| compound | space group | method | result |
|---|---|---|---|
| Cr8Cu3GaSe16 | R3m | DFT-r2SCAN | mean Bader charge (Cu) 0.50 e; mean Bader charge (Ga) 1.09 e; mean Bader charge (Cr) 1.25 e; mean Bader charge (Se) -0.79 e |
| MnSn4Se5 | I4 | r²SCAN+rVV10 | largest spin moment within a sphere 4.39 μB |
| Zr4ZnO2 | Cmcm | DFT-r2SCAN | resistivity times mean free path along worst axis 31.0 ×10⁻¹⁶ Ω m² |
| KCu3F6 | P1 | DFT-r2SCAN | calculated band gap 0.00 eV |
| As6Ba3Ce2U | C2/m | r²SCAN+rVV10 | states at Fermi level with spin-orbit coupling 0.91 per eV per atom |
| CsLiPbSe2 | C2/m | r²SCAN+rVV10 shifted to the HSE06 gap | refractive index at long wavelengths 2.32; electronic permittivity 5.37; refractive index at 589 nm 2.55; birefringence at long wavelengths 0.096; birefringence at 589 nm 0.223; onset of direct absorption at 1 per μm 2.32 eV |
| MgHfPd4Zn2 | P4/mmm | DFT-r2SCAN | wavelength (dip in reflectance) 450 nm; reflectance (dip in reflectance) 40 % |
| CuMgPuSe3 | P2_1/m | DFT-r2SCAN | field gradient Vzz (Cu) 1.35 ×10²¹ V/m²; field gradient's asymmetry (Cu) 0.57; quadrupole coupling size (Cu) 7.16 MHz; highest NQR line (Cu) 3.77 MHz; field gradient Vzz (Mg) -0.52 ×10²¹ V/m²; field gradient's asymmetry (Mg) 0.19 |
| Cu4MnSe4 | I-42m | DFT-r2SCAN | volume 19.4 Å³/atom |
| SrCoZnGe2 | I-4m2 | DFT-r2SCAN | volume 18.9 Å³/atom |
| C12H13NO3RuSi | P-1 | r²SCAN+rVV10 | hole mass (at 3° from c) 5.7 m_e; hole mass (at 23° from [11−1]) 28 m_e; hole mass (at 20° from [1−10]) 46 m_e |
| IrMoV2 | P4/mmm | DFT-r2SCAN | energy of formation -0.37 eV/atom |
| AgBiBr2S | Cmcm | r²SCAN+rVV10 | volume 25.8 Å³/atom |
| Al4MnNi5 | P4/mmm | DFT-r2SCAN | site moments (Mn) 3.76 μB |
| O24P6TiV5 | P1 | r²SCAN+U | elastic constant (C44) 58.5 GPa; elastic constant (C55) 53.4 GPa; elastic constant (C66) 57.7 GPa; elastic constant (C14) 4.8 GPa; elastic constant (C15) -6.1 GPa; elastic constant (C16) -3.4 GPa |
| CaIrSnZn | Amm2 | DFT-r2SCAN | calculated band gap 0.00 eV |
| MgMn2Pt9 | P4/mmm | DFT-r2SCAN | net moment 0.00 μB/atom |
| Bi8La10O27 | P1 | DFT-r2SCAN | mean electron mass 1.20 m_e |
| Br2Cl6Ga2Mg | P-3 | r²SCAN with spin–orbit coupling | valence spin splitting 0.00 meV; valence spin splitting coefficient α 0.00 eV Å; conduction spin splitting 0.00 meV; conduction spin splitting coefficient α 0.00 eV Å |
| AuMg2Pd5 | I4/mmm | DFT-r2SCAN | states at the Fermi level per eV per atom of its element (Pd 4d) 0.93; states at the Fermi level per eV per atom of its element (Au 5d) 0.23 |
| As2CuY | P4/nmm | DFT-r2SCAN | plasma frequency 5.44 eV; rms Fermi velocity 11.1 ×10⁵ m/s; resistivity times mean free path 20.6 ×10⁻¹⁶ Ω m²; lowest plasma frequency 1.18 eV; highest plasma frequency 6.61 eV; resistivity times mean free path along best axis 14.0 ×10⁻¹⁶ Ω m² |
| Ni2PtCu5 | I4/mmm | DFT-r2SCAN | magnetisation 0.061 T; spin polarisation at Fermi level -37 % |
| C8H20O4P2Se5 | P-1 | r²SCAN+rVV10 | electrons per atom (filled shells, O 2p) 4.6; band centre from the valence band top (filled shells, O 2p) -5.08 eV; electrons per atom (filled shells, Se 4p) 4.2; band centre from the valence band top (filled shells, Se 4p) -1.92 eV |
| Al7Ni3 | Im-3m | DFT-r2SCAN | colour CIELAB (L*) 82; colour CIELAB (a*) 1; colour CIELAB (b*) 3; colour CIELAB (C*) 3 |